First-principles data

crystal & system & method & shortest bond from the adsorbed In to the surface's Al [Å] & shortest bond from the adsorbed In to the surface's As [Å] \\
\hline
clean (110) AlAs & reaction InCH3(g) → InCH3* (adsorption of a growth species), lateral cell size 1.36 nm² & r²SCAN+rVV10 & 2.73 & 3.11 \\